Crystal & Space group & System & Method & Mean screening shift of the Ni 2p3/2 core level [eV] \\
\hline
YNiAs & P-6m2 & - & r2SCAN & 0.00 \\
Ir₂RuNi & I4/mmm, no. 139 & element: Ni & r2SCAN & -0.53 \\